First-principles data

crystal  space group  theory  remark  result  experiment
scheelite HfGeO4  -  G0W0 with spin-orbit coupling  -  theoretical band gap 6.9 eV  -
Ti6Si8SbSe  Imm2  r²SCAN  -  volume 15 Å3/atom  -
BeAl2SiN4  I-42m  HSE06  -  theoretical band gap 4.7 eV  -
Be2BPN4 (230)  Pc  r²SCAN  -  surface energy 1.6 J/m²  -
LiZn2O2(OH)  Cmc21  r²SCAN+D4  -  bulk modulus 91 GPa  -
Ir5Si3  Pbam  MS2  -  ρ_calc 16.25 g cm⁻³; DOS at E_F 0.32 per eV per atom  -
Mn2Co3Ga  Cmmm  r²SCAN  -  largest atom-resolved magnetic moment 3.30 μB; saturation magnetization 0.00 T; spin polarization ratio at the Fermi energy (absolute value) 0.00 %; energetic preference for ferromagnetism over the lowest-lying alternative ordering -9 meV per magnetic atom  -
NaCuHfSe3  P21/m  r²SCAN  -  bulk modulus 39 GPa  -
kesterite Cu2ZnSiSe4  -  PBEsol  -  E_form -0.4 eV atom⁻¹  -
Sc2Al2Si2C5  R-3m  r²SCAN  -  magnetization M 0.0 μB/atom  -
GdIn3Ga8ClF35  P1  r²SCAN  -  ρ_calc 4.64 g cm⁻³; energy above the lowest-energy combination of other phases 52 meV per atom; energy of cohesion 4.29 eV atom⁻¹  -
HfMoC2 (10-13)  P63/mmc  r²SCAN  -  surface energy 2.8 J/m²  -
BaTi2O5  Pnma  r²SCAN  -  ρ_calc 4.61 g cm⁻³; energy above the lowest-energy combination of other phases 107 meV per atom; energy of cohesion 6.49 eV atom⁻¹  BaTi2O5 (monoclinic, C2): density 5.2 g/cm³ (single crystal)
PmBO3  Pnma  HSE06  4f levels left out  theoretical band gap 6.4 eV  -
W3Ni12Ge  P4/mmm  r²SCAN  -  ρ_calc 12.03 g cm⁻³; energy above the lowest-energy combination of other phases 31 meV per atom; energy of cohesion 5.31 eV atom⁻¹; DOS at E_F 0.47 per eV per atom  -
TaIrCuGa  F-43m  r²SCAN  -  ρ_calc 14.43 g cm⁻³; energy of cohesion 5.84 eV atom⁻¹  -